r²SCAN + SOC gives BiPS4 (space group Ibca) a spin splitting ΔEVB of 0.00 meV, a coefficient α of the SOC-induced valence-band spin splitting of 0.00 eV Å, a CB spin splitting of 0.00 meV and a linear spin-splitting coefficient of the conduction band of 0.00 eV Å. r²SCAN + SOC gives Cs2Tl3NpO6 (space group C2/m) a spin splitting ΔEVB of 0.00 meV, a coefficient α of the SOC-induced valence-band spin splitting of 0.00 eV Å, a CB spin splitting of 0.00 meV and a linear spin-splitting coefficient of the conduction band of 0.00 eV Å. r²SCAN + SOC predicts that YbY2S4 (space group I-42d) has a spin splitting ΔEVB of 0.00 meV and a CB spin splitting of 0.00 meV. r²SCAN + SOC gives C19H14N2 (space group P-1) a spin splitting ΔEVB of 0.00 meV, a coefficient α of the SOC-induced valence-band spin splitting of 0.00 eV Å, a CB spin splitting of 0.00 meV and a linear spin-splitting coefficient of the conduction band of 0.00 eV Å. r²SCAN + SOC gives K5TaO5 (space group C2/c) a spin splitting ΔEVB of 0.00 meV, a coefficient α of the SOC-induced valence-band spin splitting of 0.00 eV Å, a CB spin splitting of 0.00 meV and a linear spin-splitting coefficient of the conduction band of 0.00 eV Å. r²SCAN + SOC predicts that InLiF4 (space group Pbcn) has a spin splitting ΔEVB of 0.00 meV, a coefficient α of the SOC-induced valence-band spin splitting of 0.00 eV Å, a CB spin splitting of 0.00 meV and a linear spin-splitting coefficient of the conduction band of 0.00 eV Å. r²SCAN + SOC gives RhSbAs (space group P2_1/c) a spin splitting ΔEVB of 0.00 meV, a coefficient α of the SOC-induced valence-band spin splitting of 0.00 eV Å, a CB spin splitting of 0.00 meV and a linear spin-splitting coefficient of the conduction band of 0.00 eV Å. r²SCAN + SOC gives C24H26N4S2 (space group P-1) a spin splitting ΔEVB of 0.00 meV, a coefficient α of the SOC-induced valence-band spin splitting of 0.00 eV Å, a CB spin splitting of 0.00 meV and a linear spin-splitting coefficient of the conduction band of 0.00 eV Å. r²SCAN + SOC predicts that KReO4 (space group I41/a) has a spin splitting ΔEVB of 0.00 meV, a coefficient α of the SOC-induced valence-band spin splitting of 0.00 eV Å, a CB spin splitting of 0.00 meV and a linear spin-splitting coefficient of the conduction band of 0.00 eV Å. r²SCAN + SOC predicts that Cs3ICl2 (space group P-3m1) has a spin splitting ΔEVB of 0.00 meV, a coefficient α of the SOC-induced valence-band spin splitting of 0.00 eV Å, a CB spin splitting of 0.00 meV and a linear spin-splitting coefficient of the conduction band of 0.00 eV Å. r²SCAN + SOC gives Ca2Fr3I2Cl5 (space group I4/mmm) a spin splitting ΔEVB of 0.00 meV, a coefficient α of the SOC-induced valence-band spin splitting of 0.00 eV Å, a CB spin splitting of 0.00 meV and a linear spin-splitting coefficient of the conduction band of 0.00 eV Å. r²SCAN + SOC predicts that TlRbS (space group Pnma) has a spin splitting ΔEVB of 0.00 meV, a coefficient α of the SOC-induced valence-band spin splitting of 0.00 eV Å, a CB spin splitting of 0.00 meV and a linear spin-splitting coefficient of the conduction band of 0.00 eV Å. r²SCAN + SOC predicts that CaMgTaN3 (space group P21/m) has a spin splitting ΔEVB of 0.00 meV, a coefficient α of the SOC-induced valence-band spin splitting of 0.00 eV Å, a CB spin splitting of 0.00 meV and a linear spin-splitting coefficient of the conduction band of 0.00 eV Å. r²SCAN + SOC predicts that LaBiCu2O2Se2 (space group P4mm) has a spin splitting ΔEVB of 0.00 meV, a CB spin splitting of 41 meV and a linear spin-splitting coefficient of the conduction band of 0.94 eV Å. r²SCAN + SOC predicts that monoclinic Cu2SiS3 (space group Cc) has a spin splitting ΔEVB of 0.00 meV, a coefficient α of the SOC-induced valence-band spin splitting of 0.06 eV Å and a CB spin splitting of 0.00 meV. r²SCAN + SOC predicts that C19H18O2 (space group Cc) has a spin splitting ΔEVB of 0.00 meV and a CB spin splitting of 0.00 meV. r²SCAN + SOC predicts that PaSr2K3Te6 (space group C2/m) has a spin splitting ΔEVB of 0.00 meV, a coefficient α of the SOC-induced valence-band spin splitting of 0.00 eV Å, a CB spin splitting of 0.00 meV and a linear spin-splitting coefficient of the conduction band of 0.00 eV Å. r²SCAN + SOC gives TiAt2Br (space group Amm2) a spin splitting ΔEVB of 5 meV and a CB spin splitting of 3 meV. r²SCAN + SOC gives C18H6Ca3O12 (space group R-3) a spin splitting ΔEVB of 0.00 meV, a coefficient α of the SOC-induced valence-band spin splitting of 0.00 eV Å, a CB spin splitting of 0.00 meV and a linear spin-splitting coefficient of the conduction band of 0.00 eV Å. r²SCAN + SOC gives SrRbI2Cl (space group P4/mmm) a spin splitting ΔEVB of 0.00 meV, a coefficient α of the SOC-induced valence-band spin splitting of 0.00 eV Å, a CB spin splitting of 0.00 meV and a linear spin-splitting coefficient of the conduction band of 0.00 eV Å. r²SCAN + SOC gives SnBaCs2O4 (space group I-4) a spin splitting ΔEVB of 46 meV, a coefficient α of the SOC-induced valence-band spin splitting of 0.18 eV Å and a CB spin splitting of 0.00 meV. r²SCAN + SOC gives Ba2TeSe5 (space group Cm) a spin splitting ΔEVB of 66 meV, a coefficient α of the SOC-induced valence-band spin splitting of 1.3 eV Å, a CB spin splitting of 56 meV and a linear spin-splitting coefficient of the conduction band of 1.3 eV Å. r²SCAN + SOC predicts that RbAlTiO4 (space group Pna21) has a spin splitting ΔEVB of 0.00 meV and a CB spin splitting of 0.00 meV. r²SCAN + SOC predicts that ThPbK2Te4 (space group P2/m) has a spin splitting ΔEVB of 0.00 meV, a coefficient α of the SOC-induced valence-band spin splitting of 0.00 eV Å, a CB spin splitting of 0.00 meV and a linear spin-splitting coefficient of the conduction band of 0.00 eV Å.